Calculated properties

C3H10N10O in P-1
functional: r²SCAN+rVV10
me* at 3° from the (100) plane normal: 3.8 m₀
electron effective mass m* along a direction tilted 6° from the reciprocal axis b*: 4.4 m₀
me* at 6° from c: 14 m₀

K4 Np1 O12 U3 in Im3̄m, no. 229
functional: r²SCAN+U
heat of formation: -3.1 eV/atom